1. Ru (P63/mmc), H-S pair (interstitial H and S on Ru's site), 96-site supercell, 2.42 Å apart, sharing no host neighbours, H beside 5 Ru: PBEsol on rescaled r2SCAN geometries (remark: not checked against measurements) E_bind (> 0 attractive, < 0 repulsive) 0.217 eV
2. monoclinic hafnia, rhodium-for-hafnium substitution (Rh_Hf), charge +2, spin 3/2, about C1 symmetry, nucleus: Rh with 6 O at 1.85 to 2.13 Å, part of the defect and with the most spin: HSE06 (remark: transition-metal guests' couplings missed their lab check; a lower, rearranged state exists; the orbital term is left out, and may be large) principal component of the ¹⁰³Rh A tensor smallest in absolute value 12.6 MHz, intermediate-magnitude principal value of the ¹⁰³Rh hyperfine tensor 32.3 MHz, rhodium-103 principal hyperfine constant largest in magnitude 34.6 MHz, core-polarisation contribution to A_iso(Rh-103) 8.37 MHz
3. amorphous In-Ga-Zn oxide (In:Ga:Zn = 1:1:4), O atom (bonded to 4 Zn at 1.95 to 2.02 Å), defect-free, quenched sample 6: LAK on r2SCAN geometries (remark: such values missed their lab check; a learned potential made the glass) oxygen-17 quadrupolar coupling C_Q 1.89 MHz
4. reaction Hf(CH3)2Cp2* → Hf(CH3)2(Cp)* + (Cp)* on Si-terminated HfSi(210) (axes b < c < a): r2SCAN+rVV10//rev-vdW-DF2 (remark: this method puts whole depositions too far uphill) energy of reaction with all species adsorbed separately -1.16 eV
5. the aqueous equilibrium [MoO2(C2H2O4)(C2O4)(OH)]⁻ + C2H2O4 ⇌ [MoO2(C2HO4)(C2H2O4)(C2O4)]⁻ + H2O, ligand, in any protonation state: oxalate: r2SCAN-D4/SMD//B3LYP-D4 with no outer waters (remark: not checked against measurements, and ωB97M-V/SMD's mean absolute error on binding constants is 9.3 log units) log K at 25 °C -2.5
6. Si(111)-(2×2) with adatoms and rest atoms and 2.0 HBr nm⁻² adsorbed on the initially clean surface, in-plane supercell area: 1.53 nm2: r2SCAN+rVV10 (remark: a rebuilt layer, which a real surface needn't reach; from a provisional projection) mean ICOHP per H–Si bond, added H with 1 Si neighbours -5.97 eV, ⟨ICOBI⟩(H–Si), added H, CN_Si = 1 0.94
7. amorphous phase of In-Ga-Zn-O with 2:3:1 cation stoichiometry, Zn atom (bonded to 3 O and 1 H; to 4 O without the defect; 1.68 Å from the defect) at an O vacancy holding one H (charge +1; as H on metal; the missing O was bonded to 1 In, 1 Ga and 2 Zn; nearest metals Zn at 1.9 Å, Zn at 2.0 Å, Ga at 2.1 Å, In at 2.4 Å and In at 3.3 Å): LAK on r2SCAN geometries (remark: such values missed their lab check; a learned potential made the glass) electric quadrupole interaction constant C_Q(⁶⁷Zn) 16.8 MHz
8. corundum (aluminum oxide), interstitial gold atom (Au_i), ground-state structure at each charge state q: HSE06 (remark: not checked against measurements) minimum principal component of the elastic dipole tensor, charge state +1, Fermi level at the valence band maximum (positive for expansion) 29.4 eV, middle eigenvalue of the elastic dipole tensor, charge state +1, EF at the valence band maximum (positive for lattice expansion) 33.5 eV, maximum eigenvalue of the elastic dipole tensor Pij for q = +1 and EF = E_VBM (positive = expansive) 51.8 eV
9. cubic Cu (copper) (Fm-3m, cubic), (100) cleavage with Si replacing Cu atoms at the fracture plane, Si areal density 3.92 nm⁻², i.e. 1 per 4 in-plane primitive cells, uncharged cell, interlayer spacing 1.79 Å at the cut: RPBE on rescaled r2SCAN geometries (remark: not checked against measurements) change in unrelaxed cleavage energy per Si atom with respect to the pristine crystal -0.12 eV, maximum traction under rigid separation (estimated at the r2SCAN peak-traction opening) 18.1 GPa, relative change in cohesive strength vs. the pure crystal (estimated at the r2SCAN peak-stress separation) -0.9 %
10. one additional Br atom incorporated in an amorphous Ti35Si22N43 matrix, averaged over structural models: r2SCAN (remark: not checked against measurements; a site's energy may be too low, if the glass itself settled; a saddle's energy may be too low, if the glass itself settled; a most stable site has a host atom moved to another place, and a lower one may have been missed; leaves out a cell with no converged saddle; a learned potential made the glass) zero-point vibrational energy correction to the activation energy of diffusion 0.00 eV
11. (10-10)-oriented AlN surface, otherwise free of adsorbates, reaction SiH2Cl2(g) + NH2* → NH(SiH2Cl)* + HCl(g) (exchange with a surface group; the two bonds swap partners) at a surface Al atom, adsorbate on an adjacent N: H, cell area: 1.23 nm²: RPBE//r2SCAN+rVV10 (remark: not checked against measurements; the reference surface relaxed to a lower form; the surface rearranged as it relaxed) ΔE_ads of the pre-reaction complex (negative when bound) -2.02 eV, reaction energy after byproduct desorption, relative to the separated reactants 0.45 eV
12. aqueous reaction of H3PO4 with SiF3–NHSi(OH)3 (a molecular model of silicon nitride) to cleave the Si–N linkage, 1 M etchant, 3 more waters treated explicitly, associative channel, distinct from the lowest-lying path found: r2SCAN-D4/SMD//B3LYP-D4 (remark: this method missed its lab check; rough, as a constrained structure stands in for a saddle; the vibrations don't confirm a saddle; ωB97M-V's Si-N barriers are far below those from measured etch rates) maximum Gibbs energy rise from the reactants or any minimum to a later transition state at 25 °C 38.3 kJ mol⁻¹
13. Ti(NMe2)4 adsorbed on fluorinated bixbyite Y2O3(111), with 3.1 bridging F per nm², coverage 0.52 per nm², intact: r2SCAN+rVV10 shortest N_ads–Y_surf bond distance 2.57 Å, shortest Ti_ads–O_surf bond distance 2.07 Å, largest change in Ti–N bond distance upon adsorption 0.159 Å, largest change in C–N bond distance upon adsorption 0.021 Å, largest change in C–H bond distance upon adsorption 0.013 Å
14. cubic OsAl (Pm-3m, cubic), vacancy-assisted calcium migration, substituting for Al, as a complex with a vacant Al site: optB86b-vdW on r2SCAN geometries (remark: not checked against measurements; in the lowest pair an atom of Os has filled the Al vacancy and left its own site empty) vacancy–solute binding energy, positive for attraction 0.72 eV
15. cubic RuSi (ruthenium monosilicide) (Pm-3m, cubic), vacancy-assisted nickel migration, substituting for Si, as a complex with a vacant Si site: r2SCAN Bader atomic charge of nickel in the transition-state configuration 0.18 e, Ni magnetic moment at the saddle point 0.95 μ_B, defect relaxation volume in the saddle-point configuration 0.5 Å³, d_min(Ni-Ru) at the TS 2.31 Å
16. bond-breaking step HCHO* → CH2* + O* on oxygen-precovered molybdenum (110), 10.7 O nm⁻², periodic surface cell of 1.12 square nanometres: RPBE//rev-vdW-DF2 (remark: the layer has a lower arrangement that the search missed; any barrier to entering the layer is left out) apparent activation energy relative to the gas-phase reactant -0.16 eV